Simulation summary

According to r²SCAN, orthorhombic AlIn₂Au₈ [Immm] has a magnitude of e²qQ/h at the Al site of 8.49 MHz and a max. NQR freq. (Al) of 2.31 MHz.